Simulation summary

SevenNet-0 (machine-learned potential) run on Ti2Co12P7 (P-6) finished: mean atomic volume = 11.3 Å^3/atom
DFT (PBE) run on Mo6GaBi (Pm-3) finished: mean atomic volume = 16.4 Å^3/atom